DFT results

With DD-RSH-CAM, we obtain for the point defect Ti(i) in alpha-AlF3 a distance from the Ti atom to its nearest neighbour, F (charge -3) of 2.06 Å.